Computed values

DFT (PBEsol) gives Ta₂Si (ditantalum silicide) (I4/mcm) (remark: not checked against measurements) a Schottky defect formation energy per formula unit, non-interacting defects of 8.12 eV, an E_f of an antisite pair at infinite separation of 5.80 eV, a Ta Frenkel defect formation energy per pair, non-interacting limit of 10.57 eV and a Si Frenkel defect formation energy per pair, non-interacting limit of 7.65 eV.

PBE0-D3(BJ)/SMD//B3LYP-D4 with 12 explicit outer waters gives the binding of H₂O₂ to [WO₃(O₂)]²⁻ in water to give [WO(O₂)₂(OH)₂]²⁻ (ligand, in any protonation state: peroxide) (remark: not checked against measurements, and ωB97M-V/SMD's mean absolute error on binding constants is 1.8 log units) a log K_eq at 25 °C of 1.4.

r2SCAN+rVV10 predicts that a slab model of the orthorhombic Pca21 Hf₀.₅Zr₀.₅O₂ (101) surface (free-standing, 7 cation layers) (polar axis c, Hf and Zr in alternate planes, bare) (remark: the same calculation in HSE06 missed its lab check; the k-mesh can miss a band edge) has a depth of the bulk valence band maximum below the vacuum level of the positive polar face of 5.67 eV and an IP (bulk VBM, P⁻ surface) of 7.58 eV.

B3LYP-D4/C-PCM predicts that the second intermediate in the aqueous cleavage of the Ge-O bond of Ge(OH)3-OSiH3 (a cluster model of SiGe's oxide) by acetic acid (3 further explicit waters, etchant at 1 mol/L, associative path; at this point: adduct) has a Ge–O_LG distance (LG: leaving group) of 2.092 angstrom.

LC-ωPBE-D3(BJ)/SMD//B3LYP-D4 gives the aqueous reaction H2O + H16OSi10 (SMILES O[SiH]1[SiH]2[SiH2][SiH]3[SiH2][SiH]([SiH2]2)[SiH2][SiH]1[SiH2]3) → H18O2Si10 (SMILES O[SiH](O)[SiH]1[SiH2][SiH]2[SiH2][SiH2][SiH2][SiH]([SiH2]2)[SiH2]1) (undissociated molecules at 1 mol/L in pure water, no explicit solvent) (remark: checked against only a few measurements) a reaction free energy at 25 °C of -46.1 kJ/mol.

HSE06 on r2SCAN geometries predicts that an O atom (bonded to 1 In and 2 Ga; 2.57 Å from the defect) at an O vacancy holding two H (charge 0; as two H on metals; the missing O was bonded to 1 In, 2 Ga and 1 Zn; nearest metals Zn at 1.9 Å, Ga at 2.0 Å, In at 2.2 Å, Ga at 3.0 Å and Ga at 3.2 Å) in amorphous 1:2:1 indium-gallium-zinc oxide (remark: such values missed their lab check; a learned potential made the glass; includes a lasting rearrangement of the glass) has a ¹⁷O quadrupolar coupling constant C_Q of 5.20 MHz.

harmonic transition-state theory on optB88-vdW//rev-vdW-DF2 gives the reaction NH3* + F* → NH2* + HF* on Si-terminated C49-TiSi2(021) (axes a < c < b) (remark: the same calculation in rev-vdW-DF2 missed its lab check on barriers) a log10 of the forward rate coefficient in s⁻¹ per surface site at 200 °C, for unit coverages of the reactants of 3.7, a log10 of the forward rate coefficient in s⁻¹ per surface site at 300 °C, for unit coverages of the reactants of 5.3, a log10 of the forward rate coefficient in s⁻¹ per surface site at 400 °C, for unit coverages of the reactants of 6.5 and a log10 of the site-normalized backward rate constant in s⁻¹ at unit coverages, 300 °C of 7.8.

HSE06 ΔSCF on r2SCAN+rVV10 geometries gives a Si atom (bonded to H and 3 N) of intact adsorbed SiH(NMe2)3 on OH-terminated m-HfO₂(1̄11) (terminal OH: 2.3 nm⁻², bridging OH: 2.3 nm⁻²) (coverage 0.76 per nm²) (remark: not checked against measurements) a core-level Si 2p3/2 binding-energy shift (relative to Si bonded to H and 3 N in gaseous SiH(NMe2)3) of 0.39 eV.

DFT (r2SCAN) predicts that wurtzite AlN containing 33.3 at.% scandium relative to total cations ((0001) film at 0% biaxial strain, one quasi-random Al32Sc16N48 cell, uniform polarization reversal through the layered hexagonal structure) (remark: not checked against measurements) has a polarization reversal barrier of 240.8 meV per formula unit and an energy difference between the reversed and initial states at fixed dopant positions of 1.3 meV per formula unit.

CCSD(T)//ωB97X-D3(BJ) predicts that the gas-phase dissociation CF3CHFCHF2 → CHF2CHF + CF3 (parent molecule: 1,1,1,2,3,3-hexafluoropropane) (remark: not checked against measurements) has a BDE(0 K) of 4.09 eV.

harmonic transition-state theory on optB88-vdW//rev-vdW-DF2 gives CH₂CN* → CHCN* + H* on Ni(111) (remark: the same calculation in rev-vdW-DF2 missed its lab check on barriers) a log10 of the forward rate coefficient in s⁻¹ at 200 °C of 4.1, a log10 of the forward rate coefficient in s⁻¹ at 300 °C of 5.6, a log10 of the forward rate coefficient in s⁻¹ at 400 °C of 6.7 and a log10 of the site-normalized backward rate constant in s⁻¹ at unit coverages, 300 °C of 6.6.

optB86b-vdW on r2SCAN geometries predicts that Mn_N in HfN (hafnium(III) nitride) (Fm3̄m) (remark: not checked against measurements) has a defect formation energy of dissolved Mn, chemical potentials set by bulk Mn and N₂ of 7.35 eV.

r2SCAN-D4//ωB97X-D3(BJ) gives the gas-phase dissociative electron attachment e⁻ + CaCl → Ca + Cl⁻ (remark: not checked against measurements) a thermodynamic threshold energy at 0 K of 1.01 eV.

LAK on r2SCAN geometries gives an O atom (neighbours Ga at 1.89 Å (which has 4 O), Ga at 1.91 Å (5 O), Ga at 2.03 Å (4 O); 2.38 Å from the defect) at interstitial H (charge -1; as H on metal; nearest metals Zn at 1.6 Å, Ga at 1.8 Å, Ga at 2.7 Å, Ga at 3.4 Å and Ga at 3.4 Å) in amorphous In-Ga-Zn oxide (In:Ga:Zn = 1:4:1) (remark: such values missed their lab check; a learned potential made the glass; usually not the lowest form at this charge) a ¹⁷O quadrupolar coupling constant C_Q of 5.55 MHz and an electric field gradient asymmetry parameter of 0.43.

ωB97M-V on a saddle from the learned potential OrbMol-v2 predicts that the gas-phase ligand exchange MoI4 + Al(CH3)3 → Mo(CH3)I3 + Al(CH3)2I (remark: not checked against measurements; DFT didn't confirm this saddle) has a transition-state electronic energy relative to the separated reactants (triplet path) of -30.3 kJ/mol.

transition-state theory on rev-vdW-DF2//r2SCAN+rVV10 gives the reaction HfCp(OMe)3 → Hf(C5H5)(OMe)2* + OMe* (HfCp(OMe)3 = (cyclopentadienyl)trimethoxohafnium) on Cu(111) (clean surface) (0.88 nm² cell, gas at 10 Pa) (remark: this method missed its lab check on sticking probabilities; crowded by its periodic images; the product can fall back, so it assumes a further step that takes 1 s) a common logarithm of the net per-site reaction rate in s⁻¹ at 150 °C, competition from other reactions ignored of -11.1, a common logarithm of the net per-site reaction rate in s⁻¹ at 250 °C, competition from other reactions ignored of -12.2, a common logarithm of the net per-site reaction rate in s⁻¹ at 350 °C, competition from other reactions ignored of -12.8 and a common logarithm of the net per-site reaction rate in s⁻¹ at 450 °C, competition from other reactions ignored of -13.3.